Computed values

PBE0-D3(BJ) run on gaseous Mg(SiH3)2 finished: Mg-Si bond distance, center to ligand = 2.580 Å, intrinsic atomic orbital charge on the central Mg = 1.17 e, QTAIM atomic charge q(Mg) at the central atom = 1.41 e
rev-vdW-DF2//r2SCAN+rVV10 run on amine-functionalized monoclinic HfO2(001) bearing 3.8 bridging NH2 and 3.8 bridging OH groups per square nanometer, inhibitor layer of aniline (bound by aniline + NH2* → C6H6N* + NH3), lateral cell area: 1.06 nm² (remark: r2SCAN+rVV10 missed its lab check on layers' densities and losses; the slab has a lower form) finished: ΔE per molecule added, θ = 0 → 0.9 nm⁻² = 0.01 eV, ΔE per molecule added, θ = 0.9 → 1.9 nm⁻² = -0.06 eV, ΔE per molecule added, θ = 1.9 → 2.8 nm⁻² = -0.08 eV, ΔE per molecule added, θ = 2.8 → 3.8 nm⁻² = -0.18 eV
r2SCAN+rVV10 run on CF2 adsorbed on amorphous SiO2 with 4.1 OH per nm², coverage 0.69 per nm², intact (remark: one small patch, and a learned potential made the glass; the surface is metastable, as it has a lower form; at best metastable, as a reacted form is lower in r2SCAN+rVV10) finished: q_ads (Bader, net) = 0.04 e, vacuum level shift upon adsorption = -0.04 eV
r²SCAN run on amorphous 1:3:2 indium-gallium-zinc oxide, O atom (bonded to 2 Ga and 1 Zn; 3.46 Å from the defect) at an O vacancy holding one H (charge -1; as H on metal; the missing O was bonded to 3 Ga; nearest metals Ga at 1.4 Å, In at 2.1 Å, Zn at 2.4 Å, Ga at 3.3 Å and Ga at 3.4 Å) (remark: not checked against measurements; a learned potential made the glass; metals trap two of the electrons, and in HSE06 such forms are almost never as stable as charge +1; without the cell's charged background, about 0.2 eV higher per unit of positive charge; with the core hole its sign may differ) finished: initial-state O 1s binding energy relative to the average for oxygen in the defect-free film = -0.31 eV, initial-state ΔBE(O 1s) vs. the same atom without the defect = -0.06 eV
r2SCAN ΔSCF on r2SCAN+rVV10 geometries run on Mo(110)-(2×1)-O (θ = 1/2, 3-fold hollow sites), C atom (bonded to 3 H and C; 2.9 Å above the adsorbate-free surface's top heavy atom) of intact adsorbed AlEt3, areal coverage of 0.89 per square nanometer (remark: not checked against measurements; at best metastable, as a reacted form is lower) finished: core-level C 1s binding-energy shift (relative to C bonded to 3 H and C in gaseous AlEt3, after adding the adsorbate-free surface's work function) = -1.03 eV, initial-state part of the C 1s shift (relative to C bonded to 3 H and C in gaseous AlEt3, after adding the adsorbate-free surface's work function) = 0.57 eV, final-state (screening) part of the C 1s shift (relative to C bonded to 3 H and C in gaseous AlEt3, after adding the adsorbate-free surface's work function) = -1.60 eV
HSE06 ΔSCF on r2SCAN geometries run on molybdenite (MoS2) in P6_3/mmc, C-for-S substitution, 2H polytype, at the measured lattice, charge 0, atom: Mo with 1 C at 2.02 Å and 5 S at 2.41 to 2.44 Å, 2.0 Å from the defect (remark: such values missed their lab check, which had only other elements) finished: EB(Mo 3d) − EB(Mo 3d, perfect crystal) = -0.15 eV
r2SCAN-D4//ωB97X-D3(BJ) run on gaseous iPr-fmd, name: the neutral radical of the N,N'-diisopropylformamidinato ligand (remark: not checked against measurements) finished: first vertical ionization energy = 8.74 eV, adiabatic IE with rearrangement upon ionization = 5.80 eV, VEA = 1.71 eV, anion VDE = 1.97 eV
r²SCAN run on Nb in Im-3m, free-standing 1.15 nm thick (111) film, [1-21] transport, 12 ML slab, 300 K (remark: not checked against measurements; magnetic here, unlike the bulk, perhaps spuriously; functionals differ widely on its moments) finished: G_ball/W (ΔEF = -0.2 eV) = 10.6 G₀/nm, G_ball/W (ΔEF = -0.1 eV) = 5.86 G₀/nm, G_ball/W (ΔEF = +0.1 eV) = 6.08 G₀/nm, G_ball/W (ΔEF = +0.2 eV) = 6.86 G₀/nm
HSE06 on r2SCAN geometries run on amorphous 1:3:6 indium-gallium-zinc oxide, Ga atom (neighbours O at 1.86, 1.89 and 1.90 Å; nearest metal Ga at 2.65 Å; 1.73 Å from the defect) at an O vacancy holding one H (charge 0; as H on metal; the missing O was bonded to 1 In, 2 Ga and 1 Zn; nearest metals Ga at 1.7 Å, Ga at 1.9 Å, Zn at 1.9 Å, In at 2.6 Å and Ga at 3.2 Å) (remark: a learned potential made the glass; this form is never the stable one in HSE06) finished: s-like net spin within the atom's PAW radius = 0.070 electrons, p-electron spin moment of the atom within its PAW sphere = 0.071 electrons, d component of the site-projected spin magnetisation (PAW sphere) = 0.013 electrons
r2SCAN+rVV10 run on one Sn atom on free-standing monolayer GaSe with one Se vacancy in the upper face, where it lands from below finished: net atomic charge of Sn from Bader analysis = 0.59 e, site-projected moment of Sn (Hirshfeld scheme) = 0.72 μB, net spin magnetization = 0 μB, minimum Sn–Se separation = 2.76 Å
binary-encounter-Bethe (BEB) theory on Hartree-Fock orbitals with an ωB97M-V threshold run on gaseous AlH(nPr), name: hydrido(propyl)aluminium (remark: not checked against measurements) finished: 8 eV total electron ionisation (EI) cross-section = 0.252 Å², 10 eV total electron ionisation (EI) cross-section = 0.746 Å², 12 eV total electron ionisation (EI) cross-section = 1.35 Å², 15 eV total electron ionisation (EI) cross-section = 2.68 Å², 20 eV total electron ionisation (EI) cross-section = 5.50 Å², 30 eV total electron ionisation (EI) cross-section = 9.23 Å²
scalar-relativistic r2SCAN run on single gas-phase pair of neutral Cr and Mn atoms, lowest-lying state found, unrestricted orbitals finished: N↑ − N↓ at 0.25 Å separation = 1, N↑ − N↓ at 0.3 Å separation = 1, N↑ − N↓ at 0.35 Å separation = 1, N↑ − N↓ at 0.4 Å separation = 1, N↑ − N↓ at 0.45 Å separation = 1, N↑ − N↓ at 0.5 Å separation = 1